Simulation summary

When trigonal Ca6Sn2O [No. 164] is calculated with r²SCAN, the mean net atomic charge of Ca from Bader analysis is 1.27 e, the mean net atomic charge of Sn from Bader analysis is -2.61 e and the mean net atomic charge of O from Bader analysis is -1.56 e.